formula & case & functional & remark & ⁹¹Zr dipolar hyperfine term T (A∥ = a$_{iso}$ + 2T) [MHz] \\
\hline
monoclinic zirconium oxide & Ga$_{Zr}$–V$_{O}$ center, charge -2, spin 1/2, on the O site with 3 Zr at a mean 2.09 Å, about C1 symmetry, nucleus: Zr with 7 O at 2.09 to 2.27 Å, 3.36 Å from the atom with the most spin & HSE & hardly checked against measurements for such a metal; the orbital term is left out, and may be large; the isotropic part lacks core polarization & -3.15 \\